Q: What does r2SCAN give for an Ag_Zn center in rhombohedral IGZO (ZnInGaO4) (R3m) (ordered approximant, net defect charge +1 e)?
A: The distance from Ag to O (the nearest O) is 2.00 Å, the stretching force constant between Ag and O (the nearest O) is 11.2 eV/Å², the distance from Ag to O (the 2nd nearest O) is 2.05 Å, the stretching force constant between Ag and O (the 2nd nearest O) is 8.0 eV/Å², the distance from Ag to O (the 3rd to 5th nearest O) is 2.18 Å and the stretching force constant between Ag and O (the 3rd to 5th nearest O) is 3.5 eV/Å².

Task: estimate the PBEsol at r2SCAN's lattice result for the Te_P-Si_Ga complex in gallium(III) phosphide (GaP) (charge 0, C3v symmetry, local vibrational mode: the 3rd highest of 3, mostly of atoms other than the defect's Si, in a phonon gap) (remark: its lab check passed, but had no case like this).
Answer: harmonic wavenumber (64-site cell, one k-point) 290 cm-1

Task: estimate the rev-vdW-DF2 result for CH3OH adsorbate on Al/Cu-terminated η2-CuAl(001) slab (axes b < c < a).
Answer: shortest bond from adsorbate O to surface Al 1.99 Å, longest C-H bond length within the adsorbate 1.10 Å, C-O bond length within the adsorbate 1.46 Å and O-H bond length within the adsorbate 0.99 Å

Q: What does rev-vdW-DF2//r2SCAN+rVV10 give for the reaction Cu(SCH3)* + Cl* → Cu vacancy + CuCl(SCH3)(g) at a top Cu atom (originally bonded to 4 Cl) on CuCl2(001) (1.67 nm² cell) (remark: not checked against measurements; a lower magnetic state may exist; its electronic state is in doubt)?
A: The desorption energy of the etch product is 2.93 eV.

Q: What does ωB97X-D3(BJ) give for the gas-phase protolysis Mo((CH3)3CN)2Cl2 + CH3OH → Mo((CH3)3CN)2(CH3O)Cl + HCl?
A: The Mo-Cl distance (reacting bond in the first reactant) is 2.29 Å, the Mo-Cl Mayer bond order (reacting bond in the first reactant) is 0.93, the Hirshfeld charge on the Mo in the first reactant is 0.70 e, the H-O distance (reacting bond in the second reactant) is 0.96 Å and the H-O Mayer bond order (reacting bond in the second reactant) is 0.98.

Task: estimate the PBE0-D3(BJ)//ωB97X-D3(BJ) result for the gas-phase ligand exchange Rh(Me-amd)(CO)2 + Si2H6 → RhH(CO)2 + CH3NC(CH3)N(CH3)SiH2SiH3 (Me-amd: N,N'-dimethylacetamidinate) (remark: not checked against measurements; the saddle lies below the separated products).
Answer: activation enthalpy at 298 K (from separated reactants, singlet path) 33.6 kJ/mol

Task: estimate the RPBE//rev-vdW-DF2 result for I* on Si-terminated NiSi2(111) with Ni preadsorbed at a coverage of 15.6 nm⁻² (A = 1.15 nm²) (remark: the same calculation in rev-vdW-DF2 missed its lab check on clean surfaces).
Answer: adsorption energy (negative if bound) -2.31 eV and change in adsorption energy from the clean surface (positive if weaker) -0.25 eV

Task: estimate the PW6B95-D3(BJ)//ωB97X-D3(BJ) result for the reaction of NiCl2 with Si2Cl6 to form Ni(SiCl3)Cl and SiCl4 in the gas phase (remark: not checked against measurements).
Answer: activation enthalpy at 298 K (from separated reactants, triplet path) 52.7 kJ/mol

Q: What does r2SCAN give for vanadium at the aluminum position in monoclinic YAl3N4 (Cm) (ordered compound, not a random alloy, Wyckoff site 2a, 4 × N at d_avg = 1.95 Å)?
A: The distance from the V atom to its nearest neighbour, N (charge +2) is 1.76 Å, the displacement of the V atom from the lattice site (charge +2) is 0.08 Å, the distance from the V atom to its nearest neighbour, N (charge +1) is 1.83 Å, the displacement of the V atom from the lattice site (charge +1) is 0.06 Å, the distance from the V atom to its nearest neighbour, N (charge 0) is 1.93 Å and the displacement of the V atom from the lattice site (charge 0) is 0.11 Å.

Q: What does DD-PBE0 on HSE06 geometries give for the F_i-Cl_C complex in 4H-carborundum (4H polytype, charge -1, spin 1/2, on the hexagonal site of C, about C1 symmetry, nucleus: C with 4 Si at 1.87 to 1.89 Å, 4.39 Å from the atom with the most spin)?
A: The isotropic ¹³C hyperfine coupling a is 19.7 MHz, the axial ¹³C hyperfine coupling b (A∥ = a + 2b) is 1.55 MHz and the net spin on the atom (in its Voronoi cell) is 0.015 electrons.

Task: estimate the DD-r2SCAN result for the Ti_Hf-Al_Hf complex in hafnium zirconate (HfZrO4) (Pc) (atomically ordered alloy, global-minimum geometry for each charge state q) (remark: not checked against measurements).
Answer: relaxation volume (charge -2, Fermi level at the valence band top) -0.4 Å³ and relaxation volume (charge -2, Fermi level at the conduction band bottom) -4.7 Å³

Task: estimate the r2SCAN ΔSCF on r2SCAN+rVV10 geometries result for a surface Ga atom (bonded to 4 O, and to N of the adsorbate; 0.2 Å below the adsorbate-free surface's top heavy atom) beside reacted SiMe2(NMe2)2 (split into C4H12NSi (on Ga and O) and C2H6N (on Ga)) on bare β-Ga2O3(010) (coverage 0.73 per nm²) (remark: its lab check passed, but had no case like this; the surface is metastable, as it has a lower form; other products may be lower).
Answer: core-level Ga 2p3/2 binding-energy shift (relative to the substrate's own line) 0.06 eV, initial-state part of the Ga 2p3/2 shift (relative to the substrate's own line) 0.16 eV and final-state (screening) part of the Ga 2p3/2 shift (relative to the substrate's own line) -0.10 eV

Task: estimate the HSE06 on r2SCAN+rVV10 geometries result for polar orthorhombic (Pca21) ZrO2 ((011) film at +3% biaxial strain, lowest unconstrained path found for polarization reversal in 32 formula units) (remark: not checked against measurements; the path passes a structure below both polar states).
Answer: switching barrier 26.2 meV per formula unit

Q: What does G0W0@ωB97X-D3(BJ)//ωB97X-D3(BJ) give for gaseous ZnMe(NiPr2) (name: (diisopropylamido)(methyl)zinc) (remark: not checked against measurements)?
A: The binding energy of occupied level 14 (counted from the highest, with levels of like energy grouped) is 15.5 eV, the binding energy of occupied level 15 (counted from the highest, with levels of like energy grouped) is 15.9 eV, the binding energy of occupied level 16 (counted from the highest, with levels of like energy grouped) is 16.4 eV, the binding energy of occupied level 17 (counted from the highest, with levels of like energy grouped) is 16.4 eV, the binding energy of occupied level 18 (counted from the highest, with levels of like energy grouped) is 16.7 eV and the binding energy of occupied level 19 (counted from the highest, with levels of like energy grouped) is 18.3 eV.

Q: What does LAK on r2SCAN geometries give for an In atom (bonded to 4 O; 3.43 Å from the defect) at an O vacancy holding one H (charge -1; as H on metal; the missing O was bonded to 4 In; nearest metals In at 2.0 Å, In at 2.2 Å, In at 2.4 Å, In at 2.6 Å and Ga at 3.4 Å) in amorphous indium gallium oxide with an atomic In:Ga ratio of 2:1 (remark: such values missed their lab check, which had only other elements; a learned potential made the glass; it may ionize in a larger cell; metals trap two of the electrons, and in HSE06 such forms are almost never as stable as charge +1; includes a lasting rearrangement of the glass)?
A: The quadrupole coupling C_Q of ¹¹⁵In is -121 MHz.

Q: What does DLPNO-CCSD(T)/CBS//B3LYP-D4 plus ωB97M-V/SMD solvation give for the aqueous Si-O bond cleavage by F⁻ in the silylated oxide or low-k film cluster model SiH(CH3)2-OSiH3 (with 3 extra explicit water molecules and 1 M etchant, via an associative route) (remark: this method missed its lab check)?
A: The Gibbs energy of the reactant complex relative to the separated reactants (25 °C) is 42.0 kJ/mol, the Gibbs energy of the first transition state relative to the separated reactants (Si-F forms, 25 °C) is 61.5 kJ/mol, the Gibbs energy of the intermediate relative to the separated reactants (adduct, 25 °C) is 59.4 kJ/mol, the Gibbs energy of the second transition state relative to the separated reactants (Si-O breaks, 25 °C) is 73.9 kJ/mol and the Gibbs energy of the product complex relative to the separated reactants (25 °C) is 58.5 kJ/mol.

Q: What does HSE06 give for the Zn_Al-S_N complex in aluminium nitride (AlN) (charge +1, spin 1/2, about Cs symmetry, nucleus: N with 3 Al at 1.85 to 1.89 Å and 1 Zn at 1.91 Å, 3.36 Å from the atom with the most spin, mean of 2 alike)?
A: The isotropic ¹⁴N hyperfine coupling a is 1.10 MHz, the axial ¹⁴N hyperfine coupling b (A∥ = a + 2b) is 2.81 MHz, the quadrupole coupling eQVzz/h of ¹⁴N is 1.10 MHz, the field-gradient asymmetry η is 0.56, the net spin on the atom (in its Voronoi cell) is 0.051 electrons and the net s spin on the atom (in its PAW sphere) is 0.001 electrons.

Task: estimate the HSE06 on r2SCAN+rVV10 geometries result for Al in place of Zr at the 180° domain wall on (100) in polar orthorhombic (Pca21) ZrO2 (with the tetragonal pattern kept and the polar layers in register, charge -1, defect at (0, 0, 0) of the non-polar parent's cell, one defect per 51 Å² of wall, wall moving with oxygen staying in its cation tetrahedron) (remark: not checked against measurements; depends on the cell's width).
Answer: barrier for the same area of wall without the defect 0.210 eV

Task: estimate the r2SCAN+rVV10 result for the band of the Si-O stretch of O bonded to Mo and Si (mixed with the symmetric Mo-O stretch of O bonded to Mo and Si; the higher in wavenumber of 2 such; one mode per cell) at the reacting site before the step O-H* + (O)2MoCl3* → (O)3MoCl2* + HCl (earlier: MoCl5 binds at O-H and loses Cl as HCl, then the grafted group loses Cl as HCl to another O-H) on a-SiO2 (4.1 OH/nm²) (simulation cell of 1.5 nm²) (remark: one small patch, and a learned potential made the glass; noisy force constants).
Answer: Cartesian force constant between the bond's two atoms (along the bond) 18.3 eV/Å² and share of the named motion in the band 64 %

Task: estimate the PBEsol on HSE06 geometries result for the N_O-Ca_Y complex in cubic yttrium(III) oxide (charge +2, spin 1, on the Y site with 6 O at a mean 2.28 Å, about C1 symmetry, nucleus: Y with 6 O at 2.16 to 2.63 Å, 3.4 Å from the atom with the most spin).
Answer: net spin on the atom (in its Voronoi cell) 0.008 electrons

Q: What does HSE06 give for Mn on Ge's site in α-quartz GeO2 (P3121) (remark: this method missed its lab check on levels)?
A: The zero phonon line (hole capture at charge -1) is 3.46 eV, the relaxation energy (hole capture at charge -1) is 1.20 eV, the mean phonon energy (hole capture at charge -1) is 83 meV, the lower bound on the Huang Rhys factor (hole capture at charge -1) is 14.5, the classical barrier to nonradiative capture (hole capture at charge -1) is 1.06 eV and the emission peak if radiative (hole capture at charge -1) is 2.26 eV.

Task: estimate the r2SCAN+rVV10//rev-vdW-DF2 result for the reaction Ni(CH2CHCH2)(Cp)* → Ni(CH2CHCH2)* + (Cp)* on Ni-terminated δ-Ni2Si(100) (axes b < a < c) precovered with 3.8 Cl per nm² (A = 1.05 nm²) (remark: the same calculation in rev-vdW-DF2 missed its lab check on clean surfaces' barriers; the layer rearranges into a higher form than its reference, and a lower one may exist; close to its periodic image, so may depend on the cell's size; DFT didn't follow the whole path).
Answer: activation barrier from the adsorbed reactant 0.53 eV, energy of the transition state relative to the gas-phase reactant -2.20 eV and energy of the transition state less that on the clean surface, both relative to the gas 1.10 eV

Q: What does r2SCAN ΔSCF on HSE06 geometries give for a Si atom (bonded to 3 Si at 2.34 to 2.43 Å; 2.1 Å from the defect's centre; 7.6 Å into the Si0.75Ge0.25 from the other interface) at a Si vacancy (charge -2; 7.6 Å into the Si0.75Ge0.25 from the interface) in a stack of coherent epitaxial Si0.75Ge0.25 film on Si(001) (remark: atoms' shifts narrowly missed their lab check; one small model of the interface; the frozen core made Si's shifts 12% too large in test molecules)?
A: The core-level Si 2p binding-energy shift (relative to the same atom without the defect) is -0.87 eV.

Task: estimate the r2SCAN+rVV10 result for ferroelectric orthorhombic (Pca2_1) Hf0.5Zr0.5O2(001) sandwiched between RuAl(110) electrodes under short-circuit conditions (8 cation planes thick, ordered alloy, CsCl-type RuAl strained to fit the film, abrupt single-domain model, polarization counted from cubic fluorite, with 1/2 O removed for each outermost cation at its top interface, polarized toward the top interface) (remark: the same calculation in HSE06 missed its lab check).
Answer: electron barrier (interface that the polarization points away from) 1.67 eV, electron barrier (interface that the polarization points toward) 1.63 eV, hole barrier (interface that the polarization points away from) 2.95 eV and hole barrier (interface that the polarization points toward) 2.99 eV

Task: estimate the r2SCAN molecular dynamics result for one impact of a neutral 5 eV Cl atom on free monolayer of h-BN (incident along the normal, aimed at a point 0.1 Å from the highest B atom, on a line that passes 0.10 Å from B at the top and 1.38 Å from N at the top, slab at 0 K, depths below the host's highest atom, negative above it) (remark: one trajectory, not a mean).
Answer: distance from the projectile to its nearest atom (at 1.3 fs) 3.53 Å, distance from the projectile to its nearest atom (at 13.1 fs) 2.89 Å, distance from the projectile to its nearest atom (at 24.9 fs) 2.24 Å, distance from the projectile to its nearest atom (at 39.2 fs) 1.58 Å, distance from the projectile to its nearest atom (at 41.2 fs) 1.57 Å and distance from the projectile to its nearest atom (at 81.5 fs) 2.87 Å

Q: What does PBEsol + defect scattering theory give for the V_Al-N_i complex in trigonal Ni2Al3 (P-3m1) (V_Al at Wyckoff 2d) (remark: not checked against measurements; only metastable, as the same atoms are lower as a pair)?
A: The residual resistivity in the dilute limit (averaged over directions) is 35.5 μΩ cm per at.%.

Q: What does PBEsol give for the band of the antisymmetric deformation of CH3 bonded to Si (the higher in wavenumber of 2 such; one mode per cell) at the reacting site after the step SiMe3Cl → SiMe3* + Cl* on bare α-Al2O3(0001) slab (simulation cell of 1.4 nm²) (remark: not checked against measurements; other bonds also changed, which the equation doesn't show; the product may have lower forms; rough, from few k-points)?
A: The infrared intensity (per cell, summed over both in-plane directions) is 2.7 km/mol.

Task: estimate the r2SCAN + T-matrix and Boltzmann transport result for B on Zn's site in cubic ZnTe (charge +1, no free-carrier scattering, 1e20 defects/cm³) (remark: this method missed its lab check on dopants that give free carriers; the defect's scattering is probably a little low).
Answer: reduction of the lattice thermal conductivity at 300 K 22 % and added thermal resistivity at 300 K 15 m K/kW

Task: estimate the HSE06 result for a Ni_Ga center in gallium(III) antimonide (GaSb) (total spin moment of 2 μB in the -1 charge state and 1 μB in the -2 charge state).
Answer: transition level above valence band (-1/-2) 0.60 eV and transition level below conduction band (-1/-2) 0.16 eV

Task: estimate the DD-PBE0 on HSE06 geometries result for an Ir_i center in beta-trisilicon tetranitride (charge +1, spin 1, about S6 symmetry, nucleus: Si with 4 N at 1.72 to 1.76 Å, 3.47 Å from the atom with the most spin, mean of 6 alike).
Answer: net spin on the atom (in its Voronoi cell) 0.002 electrons

Task: estimate the r2SCAN result for InGaZnO4:Hf (R3m) at a doping concentration of 4.9×10²⁰ cm⁻³ (4% of In replaced) (Ga and Zn separated into different layers, periodic neutral dopants, undoped r2SCAN lattice parameters, site sym. 3m, w/o SOC) (remark: the same calculation in HSE06 missed its lab check; another form is close in energy, and other methods may prefer it).
Answer: calculated change in the band gap on doping (between the host-like band edges) 0.015 eV

Task: estimate the r2SCAN with HSE06 band edges result for a Fe_Si center in elemental silicon (Si) (dopant-favourable growth limit, (Δμ_Fe, Δμ_Si) = (-0.84, 0) eV with respect to the elements) (remark: a lower state may be missing; not checked against measurements).
Answer: formation energy with Fermi level at valence band top (charge +1) 3.13 eV